Relaxed structures from a DFT study of a Si vacancy near the interface of Si4O5N2 on Si(001)

They can include metastable forms and reference structures, such as a clean host or a free molecule. Learned potentials proposed many of the starting structures, and made any amorphous part.

A periodic cell (H6N22O54Si153, charge +2), relaxed in r2SCAN:
235
Lattice="11.5491 0 0 0 11.5491 0 -0.5436 -0.5228 28.8671" pbc="T T T"
O 10.92 7.298 0.161
O 3.317 11.329 0.331
O 0.406 11.354 0.303
Si 10.312 11.429 0.486
Si 2.199 3.559 0.639
Si 9.308 3.856 0.571
O 5.158 6.028 0.591
Si 4.584 7.541 0.644
Si 4.962 11.259 0.607
Si 5.198 3.285 0.81
Si 9.475 7.454 0.989
Si 2.28 7.59 0.995
Si 1.857 11.355 1.114
Si 9.582 1.794 1.821
O 5.552 8.07 1.85
Si 5.476 5.236 2.027
Si 1.798 5.532 2.008
Si 9.566 9.584 1.955
Si 5.494 1.462 2.128
Si 1.848 1.83 2.227
Si 9.39 5.539 2.242
Si 5.544 9.667 2.272
Si 1.829 9.42 2.365
Si 7.591 1.735 3.25
Si 11.376 1.858 3.419
Si 7.39 5.6 3.412
Si 11.424 5.564 3.432
Si 7.626 9.657 3.378
Si 3.65 5.558 3.493
Si 11.354 9.457 3.509
Si 3.707 1.728 3.62
Si 3.699 9.571 3.724
Si 7.503 3.652 4.732
Si 7.522 7.622 4.695
Si 7.608 -0.063 4.803
Si 3.703 7.518 4.849
Si 11.378 7.518 4.824
Si 11.389 11.43 4.8
Si 3.701 3.688 4.906
Si 11.384 3.706 4.858
Si 3.646 11.445 5.038
Si 9.42 7.528 6.138
Si 5.658 -0.097 6.205
Si 9.491 -0.097 6.193
Si 1.752 3.681 6.226
Si 5.644 3.67 6.204
Si 9.42 3.704 6.157
Si 1.781 7.536 6.216
Si 5.631 7.518 6.173
Si 1.712 11.421 6.295
Si 5.801 9.474 7.432
Si 9.424 5.627 7.537
Si 9.47 9.482 7.48
Si 1.716 1.789 7.611
Si 5.637 1.775 7.593
Si 9.459 1.802 7.567
Si 1.738 5.619 7.574
Si 5.657 5.612 7.555
Si 1.718 9.463 7.581
Si 3.676 1.727 8.892
Si 7.543 1.767 8.939
Si 3.695 5.649 8.891
Si 7.541 5.627 8.944
Si 11.353 5.634 8.924
Si 7.563 9.492 8.946
Si 11.373 9.49 8.94
Si 11.361 1.786 8.959
Si -0.193 -0.145 10.318
Si 3.637 -0.136 10.324
Si 7.53 -0.14 10.322
Si -0.187 3.702 10.291
Si 3.672 3.671 10.267
Si 7.523 3.686 10.273
Si -0.189 7.581 10.276
Si 3.652 7.579 10.282
Si 7.545 7.57 10.279
Si 5.566 -0.187 11.648
Si 9.43 3.649 11.618
Si 1.757 3.665 11.628
Si 5.591 3.689 11.611
Si 9.46 7.614 11.642
Si 5.596 7.716 11.591
Si 1.737 -0.185 11.691
Si 9.448 -0.149 11.697
Si 1.73 7.595 11.651
Si 9.463 5.618 12.838
Si 5.489 5.706 12.822
Si 5.537 1.771 13.006
Si 1.747 5.598 12.951
Si 1.74 1.77 13.058
Si 9.432 1.77 13.056
Si 1.792 9.47 13.102
Si 5.609 9.534 13.137
Si 9.439 9.501 13.084
Si 7.492 5.801 14.023
Si -0.231 5.454 14.242
Si 3.671 5.693 14.308
Si -0.199 1.707 14.441
Si 7.47 1.723 14.377
Si 3.659 1.815 14.438
Si -0.167 9.429 14.414
Si 3.7 9.469 14.543
Si 7.554 9.636 14.53
Si 7.281 3.875 15.257
Si -0.138 7.369 15.529
Si 7.509 7.553 15.589
Si 3.587 3.82 15.738
Si -0.191 -0.227 15.819
Si 3.722 -0.091 15.827
Si -0.275 3.625 15.818
Si 3.718 7.482 15.884
Si 7.61 -0.004 16.066
Si 9.042 3.869 16.729
Si 5.599 4.455 16.799
Si 9.472 7.085 16.776
Si 1.664 6.889 16.941
Si 1.737 0.182 17.039
H 1.717 1.681 17.026
Si 5.765 6.807 16.958
Si 1.682 4.379 17.073
Si 5.567 -0.037 17.321
N 9.274 5.427 17.4
Si 9.673 -0.032 17.488
O 8.272 2.762 17.734
O 1.349 7.864 18.225
O 5.351 10.11 18.203
O 6.028 3.956 18.333
N 5.634 1.351 18.422
N 9.754 7.633 18.407
O 9.461 10.231 18.45
O 10.225 1.132 18.531
O 1.971 3.702 18.541
O 6.278 6.976 18.504
Si 6.887 2.599 18.599
Si 9.687 6.004 18.948
Si 1.837 -0.052 19.379
O 11.124 5.446 19.445
Si 9.374 8.937 19.424
O 3.404 8.668 19.549
N 3.554 -0.102 19.61
Si 4.418 9.938 19.554
Si 1.795 8.38 19.692
Si 4.529 1.325 19.797
N 1.035 1.488 19.95
Si 7.126 7.061 19.894
Si 10.857 1.329 20.041
Si 1.914 3.039 20.032
N 7.787 8.664 20.012
O 7.411 2.314 20.09
N 8.472 5.919 20.12
N 1.177 9.995 20.061
N 3.476 2.529 20.568
O 1.346 7.102 20.668
O 7.551 -0.301 20.792
Si 0.434 5.703 20.811
O 10.364 9.026 20.756
O 5.403 9.704 20.811
O 10.587 -0.006 20.901
O 10.142 2.513 20.891
H 6.124 6.83 20.934
O 1.314 4.296 20.962
Si 7.008 9.747 21.071
Si 7.049 1.186 21.229
Si -0.117 10.198 21.187
N 5.368 1.169 21.338
Si 9.006 5.647 21.732
N 10.742 5.873 22.022
H 2.904 0.531 22.088
Si 3.881 1.622 22.078
O 8.614 4.16 22.226
Si 9.25 2.68 22.264
O 7.999 1.653 22.448
O 8.094 6.705 22.55
O 7.316 9.28 22.604
O 0.525 10.386 22.674
Si 7.229 7.826 23.319
O 5.642 7.436 23.366
O 3.952 2.059 23.647
O 10.178 2.457 23.558
H 1.239 4.713 23.742
Si 10.96 6.168 23.713
O 10.805 7.752 24.069
Si 1.008 10.904 24.164
H 7.074 4.388 24.336
N 0.862 5.466 24.303
O 3.229 8.106 24.335
O 2.519 -0.06 24.365
O 9.647 5.541 24.454
O 0.062 0.572 24.634
Si 4.707 7.523 24.683
Si 3.584 1.047 24.911
Si 10.488 1.683 24.938
N 7.839 7.757 24.921
N 0.881 9.497 25.127
N 7.112 4.959 25.169
Si 8.387 6.093 25.313
Si 10.909 8.765 25.339
O 4.92 0.283 25.419
O 4.6 6.04 25.376
O 9.792 9.926 25.429
Si 2.198 8.514 25.54
O 9.209 0.938 25.599
N 5.382 8.629 25.82
O 10.991 2.804 25.979
Si 1.353 5.559 25.956
Si 7.064 8.841 26.032
N 7.278 10.563 26.022
O 3.034 1.956 26.134
Si 5.734 5.157 26.161
O 1.81 7.087 26.211
Si 8.905 11.03 26.232
O 2.479 4.479 26.395
Si 5.941 -0.067 26.644
O 10.883 7.929 26.721
O 2.959 9.384 26.663
N 5.102 3.683 26.794
N 8.873 6.162 26.942
Si 3.407 3.295 27
N 0.012 5.268 27.01
Si 4.458 9.113 27.164
O 6.503 1.308 27.302
Si -0.394 3.632 27.344
O 6.293 6.039 27.421
Si 10.463 6.523 27.417
O 7.457 8.392 27.555
O 9.231 11.027 27.832
Si 6.087 2.762 27.916
Si 7.627 6.805 27.936
N 5.106 10.553 27.876
O 0.716 2.833 28.2
O 4.393 7.912 28.232
O 9.9 3.622 28.339
O 7.433 3.45 28.501
H 1.211 7.321 28.513
N 3.193 2.992 28.725

A periodic cell (H6N22O54Si153, charge +2), relaxed in r2SCAN:
235
Lattice="11.5491 0 0 0 11.5491 0 -0.5436 -0.5228 28.8671" pbc="T T T"
O 10.915 7.279 0.17
O 0.401 11.338 0.307
O 3.311 11.316 0.334
Si 10.307 11.41 0.494
Si 2.199 3.546 0.645
Si 9.303 3.836 0.574
O 5.156 6.013 0.595
Si 4.58 7.525 0.649
Si 4.955 11.241 0.615
Si 5.197 3.269 0.816
Si 9.468 7.436 0.996
Si 2.278 7.576 1.002
Si 1.851 11.337 1.118
Si 9.572 1.775 1.83
O 5.545 8.054 1.856
Si 5.475 5.219 2.03
Si 1.795 5.515 2.013
Si 9.556 9.569 1.956
Si 5.493 1.444 2.132
Si 1.844 1.815 2.232
Si 9.38 5.509 2.235
Si 5.538 9.651 2.279
Si 1.822 9.405 2.373
Si 7.581 1.7 3.272
Si 11.375 1.831 3.43
Si 11.41 5.548 3.423
Si 7.388 5.592 3.415
Si 7.62 9.64 3.382
Si 3.65 5.548 3.494
Si 11.342 9.443 3.506
Si 3.705 1.703 3.626
Si 3.691 9.555 3.732
Si 7.504 3.639 4.732
Si 7.505 7.6 4.695
Si 11.355 7.489 4.805
Si 11.381 11.414 4.806
Si 7.582 11.456 4.829
Si 3.7 3.674 4.904
Si 11.377 3.695 4.86
Si 3.701 7.499 4.86
Si 3.645 11.428 5.056
Si 9.409 7.525 6.13
Si 1.757 3.64 6.228
Si 5.635 3.635 6.208
Si 9.414 3.689 6.164
Si 1.742 7.526 6.169
Si 5.641 7.545 6.167
Si 5.646 11.392 6.239
Si 9.482 11.433 6.193
Si 1.698 11.391 6.29
Si 5.674 5.626 7.537
Si 9.413 5.624 7.53
Si 9.455 9.47 7.499
Si 5.628 1.741 7.602
Si 1.719 1.756 7.627
Si 9.454 1.783 7.57
Si 1.704 5.63 7.556
Si 1.751 9.408 7.599
Si 5.62 9.427 7.587
Si 3.682 5.422 8.762
Si 3.679 1.699 8.908
Si 7.541 1.751 8.946
Si 11.335 5.614 8.928
Si 7.557 9.499 8.905
Si 11.358 9.496 8.901
Si 11.356 1.773 8.964
Si 7.539 5.617 8.955
Si 3.691 9.417 8.959
Si -0.16 7.589 10.239
Si -0.177 -0.161 10.32
Si 7.527 -0.162 10.327
Si 3.672 3.642 10.29
Si -0.187 3.69 10.297
Si 7.521 3.673 10.275
Si 7.537 7.586 10.255
Si 3.666 11.331 10.331
Si 9.428 3.645 11.623
Si 1.747 3.654 11.643
Si 5.602 3.674 11.626
Si 9.473 7.621 11.647
Si 1.755 -0.154 11.697
Si 5.577 -0.146 11.678
Si 9.455 -0.142 11.688
Si 1.66 7.588 11.718
Si 5.656 7.69 11.668
Si 9.467 5.624 12.832
Si 5.454 5.691 12.819
Si 1.773 5.597 12.95
Si 5.555 1.768 13.035
Si 1.74 1.765 13.077
Si 9.437 1.771 13.064
Si 1.825 9.491 13.092
Si 9.451 9.511 13.08
Si 5.612 9.55 13.138
Si 7.488 5.848 14.011
Si -0.228 5.473 14.244
Si 3.67 5.694 14.34
Si -0.192 1.717 14.448
Si 7.475 1.756 14.389
Si -0.159 9.426 14.412
Si 3.666 1.824 14.451
Si 7.571 9.653 14.538
Si 3.713 9.473 14.556
Si 7.291 3.91 15.257
Si -0.13 7.379 15.537
Si 7.512 7.577 15.597
Si -0.183 -0.221 15.82
Si 3.727 -0.083 15.834
Si -0.272 3.632 15.823
Si 3.594 3.818 15.761
Si 3.722 7.494 15.9
Si 7.618 0.02 16.069
Si 9.05 3.893 16.724
Si 5.605 4.47 16.806
Si 9.476 7.098 16.785
Si 1.741 0.184 17.047
H 1.723 1.684 17.031
Si 5.77 6.82 16.967
Si 1.668 6.896 16.953
Si 1.686 4.386 17.083
Si 5.574 -0.029 17.325
N 9.28 5.444 17.409
Si 9.678 -0.023 17.495
O 8.276 2.77 17.712
O 1.351 7.87 18.235
O 5.363 10.119 18.209
O 6.045 3.969 18.336
N 5.637 1.365 18.418
N 9.761 7.648 18.412
O 10.235 1.14 18.533
O 1.967 3.708 18.55
O 6.287 6.985 18.51
O 9.458 10.243 18.458
Si 6.898 2.606 18.593
Si 9.697 6.018 18.955
Si 1.843 -0.046 19.387
Si 9.375 8.948 19.432
O 11.135 5.461 19.451
O 3.411 8.677 19.549
N 3.562 -0.093 19.609
Si 4.426 9.947 19.558
Si 1.803 8.387 19.701
Si 4.535 1.337 19.796
Si 7.133 7.065 19.903
Si 10.864 1.334 20.047
N 1.042 1.493 19.957
Si 1.918 3.045 20.042
N 7.791 8.669 20.021
O 7.432 2.307 20.077
N 8.481 5.927 20.125
N 1.185 10.001 20.07
N 3.481 2.535 20.574
O 1.356 7.109 20.679
O 7.558 -0.301 20.8
Si 0.441 5.711 20.822
O 10.369 9.032 20.76
O 5.407 9.712 20.817
O 10.593 -0.001 20.904
O 10.151 2.518 20.897
H 6.128 6.831 20.938
O 1.318 4.303 20.97
Si 7.011 9.75 21.082
Si 7.06 1.19 21.224
Si -0.111 10.203 21.194
N 5.379 1.182 21.333
Si 9.012 5.653 21.738
N 10.747 5.877 22.029
H 2.921 0.524 22.086
Si 3.892 1.622 22.082
O 8.619 4.163 22.224
Si 9.257 2.684 22.269
O 8.004 1.66 22.445
O 8.096 6.71 22.551
O 7.313 9.28 22.614
O 0.526 10.381 22.68
Si 7.229 7.824 23.327
O 5.643 7.43 23.37
O 10.18 2.457 23.564
O 3.961 2.051 23.652
Si 10.962 6.163 23.723
H 1.219 4.685 23.758
O 10.807 7.745 24.084
Si 1.007 10.897 24.172
H 7.071 4.381 24.336
N 0.86 5.455 24.31
O 3.229 8.096 24.34
O 2.518 -0.063 24.364
O 9.642 5.534 24.452
O 0.058 0.565 24.637
Si 4.707 7.513 24.689
Si 3.585 1.039 24.916
Si 10.486 1.677 24.943
N 7.839 7.75 24.926
N 0.881 9.491 25.135
N 7.109 4.951 25.171
Si 8.385 6.084 25.318
O 4.917 0.269 25.424
O 4.598 6.028 25.377
Si 10.91 8.758 25.354
O 9.793 9.919 25.442
Si 2.197 8.504 25.545
O 9.205 0.93 25.6
N 5.382 8.617 25.826
O 10.995 2.794 25.983
Si 1.35 5.548 25.964
Si 7.064 8.831 26.04
N 7.276 10.553 26.029
O 3.032 1.949 26.135
Si 5.732 5.146 26.165
O 1.804 7.078 26.213
Si 8.902 11.024 26.24
O 2.477 4.47 26.403
Si 5.937 -0.081 26.651
O 10.88 7.921 26.735
O 2.959 9.372 26.667
N 5.099 3.672 26.798
N 8.871 6.151 26.946
Si 3.405 3.284 27.008
N 0.009 5.256 27.018
Si 4.457 9.099 27.172
O 6.498 1.295 27.305
Si -0.396 3.618 27.352
O 6.291 6.029 27.424
Si 10.461 6.511 27.426
O 7.456 8.38 27.561
O 9.225 11.029 27.84
Si 6.084 2.75 27.92
Si 7.625 6.792 27.942
N 5.104 10.538 27.883
O 0.718 2.821 28.204
O 4.388 7.895 28.236
O 9.897 3.597 28.342
O 7.431 3.438 28.498
H 1.207 7.306 28.52
N 3.192 2.976 28.73

A periodic cell (H6N22O54Si153, charge +2), relaxed in r2SCAN:
235
Lattice="11.5491 0 0 0 11.5491 0 -0.5436 -0.5228 28.8671" pbc="T T T"
O 10.92 7.278 0.168
O 0.406 11.335 0.307
O 3.316 11.315 0.336
Si 10.312 11.408 0.495
Si 2.201 3.544 0.646
Si 9.308 3.833 0.574
O 5.158 6.012 0.595
Si 4.584 7.524 0.65
Si 4.96 11.24 0.616
Si 5.199 3.267 0.817
Si 9.474 7.436 0.996
Si 2.281 7.574 1.002
Si 1.856 11.335 1.119
Si 9.578 1.773 1.832
O 5.549 8.052 1.858
Si 5.478 5.217 2.03
Si 1.798 5.513 2.012
Si 9.56 9.567 1.957
Si 5.497 1.442 2.134
Si 1.847 1.813 2.233
Si 9.386 5.508 2.233
Si 5.541 9.649 2.28
Si 1.826 9.403 2.373
Si 7.586 1.699 3.271
Si 11.38 1.828 3.433
Si 11.415 5.547 3.424
Si 7.393 5.59 3.413
Si 7.624 9.638 3.382
Si 3.652 5.547 3.494
Si 11.346 9.441 3.507
Si 3.707 1.7 3.626
Si 3.694 9.554 3.732
Si 7.507 3.637 4.73
Si 7.509 7.597 4.694
Si 11.36 7.489 4.806
Si 11.387 11.411 4.81
Si 7.586 11.455 4.828
Si 3.702 3.672 4.903
Si 11.379 3.694 4.861
Si 3.704 7.498 4.86
Si 3.648 11.426 5.058
Si 9.412 7.525 6.13
Si 1.759 3.638 6.228
Si 5.637 3.632 6.204
Si 9.416 3.689 6.164
Si 1.746 7.525 6.172
Si 5.644 7.545 6.165
Si 5.65 11.393 6.237
Si 9.486 11.432 6.193
Si 1.704 11.383 6.298
Si 5.677 5.623 7.531
Si 9.412 5.624 7.53
Si 9.461 9.47 7.499
Si 5.629 1.741 7.601
Si 1.72 1.753 7.627
Si 9.454 1.782 7.569
Si 1.704 5.629 7.557
Si 1.764 9.4 7.612
Si 5.629 9.43 7.583
Si 3.685 5.412 8.753
Si 3.679 1.699 8.908
Si 7.54 1.753 8.945
Si 11.334 5.612 8.928
Si 7.563 9.501 8.903
Si 11.363 9.496 8.903
Si 11.355 1.772 8.963
Si 7.538 5.62 8.954
Si 3.715 9.409 8.973
Si -0.174 7.588 10.239
Si -0.179 -0.16 10.32
Si 7.524 -0.16 10.325
Si 3.672 3.642 10.289
Si -0.192 3.689 10.297
Si 7.517 3.676 10.274
Si 7.519 7.59 10.253
Si 3.668 11.334 10.331
Si 9.423 3.646 11.622
Si 1.744 3.655 11.64
Si 5.598 3.684 11.627
Si 9.454 7.621 11.646
Si 5.594 7.71 11.615
Si 1.753 -0.153 11.695
Si 5.576 -0.138 11.679
Si 9.451 -0.141 11.688
Si 1.617 7.586 11.749
Si 9.457 5.624 12.832
Si 5.449 5.714 12.803
Si 5.553 1.777 13.034
Si 1.766 5.59 12.958
Si 1.738 1.766 13.076
Si 9.432 1.772 13.063
Si 1.816 9.498 13.098
Si 5.6 9.548 13.123
Si 9.442 9.511 13.078
Si 7.474 5.847 14.005
Si -0.24 5.473 14.247
Si 3.672 5.698 14.334
Si -0.196 1.719 14.445
Si 3.664 1.827 14.449
Si 7.471 1.758 14.389
Si -0.171 9.428 14.414
Si 7.557 9.65 14.53
Si 3.711 9.476 14.554
Si 7.286 3.912 15.255
Si -0.135 7.38 15.536
Si 7.507 7.575 15.593
Si -0.188 -0.218 15.819
Si 3.724 -0.081 15.832
Si -0.277 3.632 15.824
Si 3.592 3.822 15.757
Si 3.719 7.495 15.897
Si 7.611 0.017 16.063
Si 9.043 3.894 16.723
Si 5.602 4.471 16.805
Si 9.47 7.098 16.783
Si 1.738 0.185 17.045
H 1.719 1.684 17.028
Si 5.767 6.821 16.966
Si 1.665 6.897 16.95
Si 1.684 4.387 17.08
Si 5.57 -0.028 17.323
N 9.276 5.444 17.408
Si 9.672 -0.023 17.493
O 8.273 2.77 17.712
O 1.349 7.87 18.233
O 5.361 10.12 18.207
O 6.042 3.969 18.335
N 5.635 1.364 18.417
N 9.756 7.647 18.41
O 10.231 1.139 18.533
O 1.968 3.708 18.545
O 6.284 6.986 18.51
O 9.455 10.242 18.455
Si 6.895 2.606 18.592
Si 9.694 6.018 18.954
Si 1.841 -0.046 19.385
O 11.133 5.462 19.448
Si 9.373 8.948 19.43
O 3.409 8.677 19.547
N 3.559 -0.093 19.608
Si 4.424 9.947 19.557
Si 1.801 8.387 19.699
Si 4.533 1.336 19.795
Si 7.131 7.065 19.902
Si 10.862 1.333 20.045
N 1.04 1.493 19.953
Si 1.917 3.045 20.038
N 7.789 8.669 20.021
O 7.429 2.308 20.077
N 8.479 5.927 20.125
N 1.183 10.001 20.067
N 3.479 2.535 20.571
O 1.355 7.109 20.676
O 7.556 -0.301 20.8
Si 0.44 5.711 20.819
O 10.367 9.032 20.758
O 5.405 9.712 20.816
O 10.593 -0.002 20.904
O 10.15 2.518 20.895
H 6.127 6.831 20.938
O 1.317 4.303 20.966
Si 7.009 9.75 21.082
Si 7.058 1.191 21.224
Si -0.112 10.202 21.193
N 5.376 1.181 21.332
Si 9.012 5.652 21.738
N 10.747 5.877 22.028
H 2.917 0.526 22.085
Si 3.889 1.623 22.081
O 8.62 4.163 22.226
Si 9.257 2.683 22.268
O 8.002 1.66 22.445
O 8.097 6.708 22.552
O 7.313 9.28 22.613
O 0.528 10.379 22.679
Si 7.23 7.823 23.327
O 5.645 7.429 23.372
O 10.181 2.453 23.562
O 3.961 2.049 23.652
Si 10.964 6.163 23.722
H 1.226 4.692 23.753
O 10.808 7.746 24.08
Si 1.01 10.894 24.17
H 7.071 4.382 24.337
N 0.861 5.455 24.31
O 3.232 8.095 24.341
O 2.521 -0.067 24.365
O 9.646 5.535 24.453
O 0.061 0.561 24.635
Si 4.71 7.511 24.69
Si 3.588 1.036 24.915
Si 10.49 1.674 24.942
N 7.841 7.749 24.927
N 0.884 9.488 25.134
N 7.112 4.95 25.172
Si 8.387 6.083 25.318
O 4.921 0.268 25.424
O 4.601 6.027 25.38
Si 10.912 8.757 25.352
O 9.796 9.918 25.442
Si 2.2 8.502 25.547
O 9.21 0.929 25.601
N 5.385 8.617 25.827
O 11.002 2.791 25.98
Si 1.352 5.545 25.964
Si 7.066 8.831 26.041
N 7.28 10.552 26.03
O 3.036 1.945 26.136
Si 5.735 5.144 26.167
O 1.809 7.074 26.216
Si 8.906 11.022 26.241
O 2.479 4.466 26.402
Si 5.94 -0.081 26.651
O 10.884 7.916 26.731
O 2.961 9.37 26.67
N 5.103 3.67 26.8
N 8.874 6.149 26.946
Si 3.408 3.282 27.008
N 0.012 5.253 27.017
Si 4.46 9.098 27.173
O 6.502 1.295 27.306
Si -0.393 3.615 27.35
O 6.295 6.027 27.426
Si 10.464 6.508 27.425
O 7.46 8.379 27.562
O 9.23 11.026 27.841
Si 6.087 2.748 27.923
Si 7.628 6.791 27.943
N 5.107 10.538 27.883
O 0.718 2.818 28.207
O 4.394 7.895 28.238
O 9.895 3.588 28.333
O 7.431 3.437 28.506
H 1.211 7.301 28.519
N 3.194 2.974 28.731

A periodic cell (H6N22O54Si153, charge -3, net moment 1 μB), relaxed in r2SCAN:
235
Lattice="11.5491 0 0 0 11.5491 0 -0.5436 -0.5228 28.8671" pbc="T T T"
O 10.918 7.285 0.16
O 0.419 11.317 0.292
O 3.313 11.289 0.328
Si 10.324 11.395 0.523
Si 9.309 3.812 0.588
O 5.157 6.005 0.6
Si 2.202 3.541 0.682
Si 4.58 7.517 0.667
Si 4.955 11.235 0.658
Si 5.195 3.264 0.853
Si 9.484 7.432 1.032
Si 2.285 7.565 1.051
Si 1.859 11.324 1.14
Si 9.581 1.754 1.826
O 5.599 8.065 1.809
Si 9.572 9.562 1.999
Si 5.481 5.219 2.059
Si 1.808 5.499 2.056
Si 5.492 1.436 2.161
Si 9.397 5.489 2.247
Si 1.85 1.799 2.253
Si 5.555 9.642 2.313
Si 1.833 9.404 2.412
Si 7.603 1.679 3.284
Si 11.372 1.807 3.445
Si 7.405 5.572 3.443
Si 7.631 9.624 3.429
Si 3.667 5.532 3.54
Si 11.42 5.529 3.465
Si 11.359 9.424 3.559
Si 3.701 1.682 3.672
Si 3.71 9.527 3.771
Si 7.505 7.579 4.745
Si 7.505 3.604 4.753
Si 3.711 3.65 4.948
Si 11.398 3.659 4.884
Si 3.718 7.481 4.925
Si 11.395 7.47 4.865
Si 7.585 11.447 4.867
Si 11.424 11.401 4.853
Si 3.66 11.4 5.103
Si 5.662 3.639 6.241
Si 9.427 3.685 6.182
Si 5.658 7.518 6.245
Si 9.43 7.513 6.162
Si 9.505 11.421 6.215
Si 1.757 3.643 6.277
Si 1.768 7.493 6.263
Si 5.661 11.345 6.301
Si 1.723 11.3 6.37
Si 9.505 9.465 7.535
Si 1.749 1.718 7.63
Si 5.616 1.727 7.616
Si 9.465 1.778 7.59
Si 1.819 5.577 7.636
Si 5.599 5.575 7.592
Si 9.433 5.615 7.571
Si 1.904 9.348 7.736
Si 5.583 9.409 7.675
Si -0.163 5.644 8.937
Si 7.519 5.649 8.946
Si -0.126 9.441 8.923
Si 7.583 9.475 8.903
Si 3.681 1.675 8.97
Si -0.168 1.764 8.973
Si 7.536 1.758 8.955
Si 3.718 5.79 9.035
Si 3.825 9.047 9.311
Si 3.669 3.696 10.183
Si -0.15 -0.183 10.316
Si 7.525 -0.167 10.32
Si -0.168 3.7 10.292
Si 7.505 3.7 10.272
Si -0.123 7.579 10.334
Si 7.476 7.602 10.301
Si 3.685 11.249 10.281
Si 5.31 7.856 11.289
Si 1.944 7.599 11.494
Si 1.787 3.696 11.621
Si 5.55 3.75 11.593
Si 9.428 3.664 11.603
Si 9.449 7.616 11.595
Si 1.79 -0.185 11.692
Si 5.561 -0.119 11.671
Si 9.462 -0.149 11.672
Si 5.409 5.871 12.647
Si 9.435 5.642 12.828
Si 1.715 5.688 12.876
Si 1.74 1.774 13.025
Si 5.555 1.82 12.989
Si 9.432 1.778 13.038
Si 1.777 9.413 13.032
Si 5.606 9.514 13.037
Si 9.435 9.498 13.061
Si 7.397 5.85 13.914
Si -0.232 5.463 14.204
Si 3.653 5.724 14.231
Si -0.191 1.732 14.417
Si 3.663 1.843 14.41
Si 7.464 1.774 14.365
Si -0.157 9.448 14.376
Si 3.7 9.485 14.465
Si 7.523 9.653 14.476
Si 7.281 3.938 15.217
Si -0.142 7.388 15.494
Si 7.501 7.572 15.537
Si 3.591 3.857 15.69
Si -0.22 -0.21 15.799
Si 3.722 -0.086 15.778
Si -0.293 3.644 15.796
Si 3.718 7.51 15.826
Si 7.609 0.011 16.028
Si 9.037 3.907 16.681
Si 9.465 7.11 16.726
Si 5.591 4.484 16.765
Si 5.759 6.831 16.91
Si 1.674 6.906 16.885
Si 1.732 0.201 16.988
H 1.725 1.699 17.047
Si 1.682 4.401 17.021
Si 5.564 -0.02 17.272
N 9.265 5.458 17.391
Si 9.652 0.011 17.464
O 8.268 2.803 17.722
O 1.361 7.856 18.215
O 5.357 10.144 18.211
O 6.01 3.981 18.325
N 5.629 1.369 18.409
N 9.742 7.667 18.387
O 1.974 3.745 18.529
O 6.271 7.005 18.485
O 9.46 10.284 18.472
O 10.2 1.158 18.558
Si 6.879 2.629 18.559
Si 9.682 6.039 18.912
Si 1.829 -0.029 19.319
O 11.111 5.479 19.448
Si 9.37 8.968 19.395
Si 4.415 9.969 19.539
N 3.542 -0.079 19.615
O 3.403 8.694 19.565
Si 1.793 8.397 19.66
Si 4.525 1.347 19.764
N 1.034 1.515 19.94
Si 7.124 7.086 19.854
Si 10.858 1.349 20.035
Si 1.91 3.066 19.998
N 7.787 8.688 20.009
N 1.171 10.013 20.034
O 7.403 2.332 20.066
N 8.476 5.95 20.109
N 3.469 2.55 20.561
O 1.342 7.13 20.673
O 10.354 9.051 20.749
O 7.55 -0.285 20.814
Si 0.432 5.729 20.795
O 5.395 9.731 20.812
O 10.609 0.025 20.931
O 10.152 2.528 20.915
H 6.141 6.855 20.917
O 1.313 4.323 20.955
Si 7 9.76 21.062
Si 7.038 1.212 21.199
Si -0.11 10.211 21.162
N 5.359 1.187 21.322
Si 9.005 5.67 21.708
N 10.741 5.885 22.021
H 2.889 0.541 22.078
Si 3.87 1.628 22.053
O 8.617 4.183 22.221
Si 9.24 2.696 22.264
O 7.974 1.686 22.434
O 8.096 6.711 22.557
O 7.296 9.282 22.602
O 0.54 10.363 22.66
Si 7.223 7.828 23.318
O 5.638 7.427 23.376
O 3.953 2.044 23.635
O 10.138 2.461 23.581
H 1.252 4.739 23.723
Si 10.952 6.167 23.711
O 10.797 7.754 24.063
Si 1.004 10.89 24.148
H 7.07 4.394 24.334
N 0.852 5.462 24.306
O 3.229 8.085 24.339
O 2.51 -0.06 24.362
O 9.642 5.545 24.46
O 0.044 0.558 24.599
Si 4.71 7.509 24.701
Si 3.586 1.043 24.91
Si 10.48 1.671 24.947
N 7.83 7.757 24.922
N 0.879 9.487 25.12
N 7.108 4.956 25.173
Si 8.381 6.094 25.324
Si 10.905 8.756 25.342
O 4.911 0.263 25.423
O 4.604 6.022 25.381
O 9.789 9.916 25.43
Si 2.196 8.501 25.544
O 9.212 0.917 25.616
N 5.374 8.617 25.833
O 11.018 2.776 25.983
Si 1.345 5.542 25.966
Si 7.054 8.83 26.049
N 7.271 10.552 26.034
O 3.034 1.958 26.123
Si 5.736 5.139 26.183
O 1.807 7.073 26.207
Si 8.902 11.009 26.263
O 2.479 4.466 26.39
O 2.958 9.382 26.649
Si 5.923 -0.088 26.669
O 10.886 7.906 26.71
N 5.1 3.669 26.805
N 8.87 6.162 26.945
Si 3.404 3.284 27.031
N 0 5.248 27.003
Si 4.445 9.094 27.192
O 6.48 1.296 27.3
Si -0.391 3.606 27.363
O 6.302 6.034 27.422
Si 10.46 6.506 27.43
O 7.455 8.375 27.56
O 9.244 10.985 27.844
N 5.098 10.527 27.891
Si 6.077 2.745 27.957
Si 7.635 6.791 27.973
O 0.733 2.832 28.21
O 4.348 7.859 28.208
O 9.88 3.582 28.311
O 7.441 3.431 28.481
H 1.229 7.276 28.555
N 3.193 2.972 28.735
